{"compound": "FePtPd2", "space_group": "Fm-3m, no. 225", "method": "EAM (force field)", "average volume per atom [Å3/atom]": 13.7}
{"compound": "CdHgSSe", "space_group": "R3m, no. 160", "method": "Stillinger-Weber (force field)", "average volume per atom [Å3/atom]": 26.4}